DFT results

Task: estimate the HSE06@PBE result for Ge4 S2 Se1 Te1 (space group Pm) (+2% uniaxial strain along [100]).
Answer: calculated band gap 1.1 eV

Q: What does PET-OMat-S (machine-learned potential) give for LaAl2BiO6 (space group R32)?
A: The lowest optical phonon at the zone centre (negative if imaginary) is -95.93 cm⁻¹.

Task: estimate the PET-OMat-S (machine-learned potential) result for As1 Ga1 In1 P1 (space group Pmm2) (remark: without LO-TO splitting).
Answer: highest zone-center phonon frequency 306 cm⁻¹

Task: estimate the SevenNet-l3i5 (machine-learned potential) result for La$_2$CH (space group R$\bar{3}$m).
Answer: formation energy -0.3 eV per atom

Q: What does TPSS give for O3 Pb1 Ti1 (space group I4/mcm)?
A: The calculated smallest direct gap is 1.614 eV.

Task: estimate the SCAN result for As1 Ga4 P3 (space group Cm).
Answer: mean electron effective mass 0.11 electron masses

Q: What does PET-OMAD-S (machine-learned potential) give for AgCu2Sn (space group Pmn21) (+1% biaxial strain in the (001) plane, other dimensions held)?
A: The energy relative to the unstrained cell is 2.154 meV/atom and the mean in-plane stress, positive in tension is 2.228 GPa.

Q: What does rev-vdW-DF2 give for As2 Ta1 (space group I4/mmm)?
A: The calculated band gap is 0.0 eV.